* BaLaNi4Si2 (space group P-6m2): DFT (r2SCAN) size of the La NMR quadrupolar coupling CQ 87.4 MHz, highest pure quadrupole resonance frequency of lanthanum 18.7 MHz, Si-site Vzz 4.07 ×10²¹ V/m², η of the EFG at Si 0.00
* BaSbO2Cl (space group Cmcm): DFT (r2SCAN) size of the Sb NMR quadrupolar coupling CQ 396 MHz, highest pure quadrupole resonance frequency of antimony 117 MHz, O-site Vzz 6.85 ×10²¹ V/m², η of the EFG at O 0.66, size of the O NMR quadrupolar coupling CQ 4.24 MHz, highest pure quadrupole resonance frequency of oxygen 1.19 MHz
* CsInP2S7 (space group C2): r2SCAN+rVV10 size of the In NMR quadrupolar coupling CQ 40.2 MHz, highest pure quadrupole resonance frequency of indium 6.41 MHz, P-site Vzz 3.26 ×10²¹ V/m², η of the EFG at P 0.22
* LaRu2AlC (space group Cmcm): DFT (r2SCAN) size of the Ru NMR quadrupolar coupling CQ 34.4 MHz, highest pure quadrupole resonance frequency of ruthenium 9.35 MHz, Al-site Vzz 1.96 ×10²¹ V/m², η of the EFG at Al 0.05, size of the Al NMR quadrupolar coupling CQ 6.94 MHz, highest pure quadrupole resonance frequency of aluminum 2.08 MHz
* CaLaCu3 (space group Cmcm): DFT (r2SCAN) size of the La NMR quadrupolar coupling CQ 9.93 MHz, highest pure quadrupole resonance frequency of lanthanum 2.11 MHz
* NiGa2S4 (space group P-3m1): r2SCAN+rVV10 size of the Ga NMR quadrupolar coupling CQ 29.1 MHz, highest pure quadrupole resonance frequency of gallium 14.5 MHz
* BaSr2MgO (space group P4/mmm): r2SCAN+rVV10 size of the Sr NMR quadrupolar coupling CQ 76.7 MHz, highest pure quadrupole resonance frequency of strontium 12.8 MHz, Mg-site Vzz -1.64 ×10²¹ V/m², η of the EFG at Mg 0.00, size of the Mg NMR quadrupolar coupling CQ 7.91 MHz, highest pure quadrupole resonance frequency of magnesium 2.37 MHz
* CrRuIr4 (space group C2/m): DFT (r2SCAN) size of the Ru NMR quadrupolar coupling CQ 36.6 MHz, highest pure quadrupole resonance frequency of ruthenium 11.0 MHz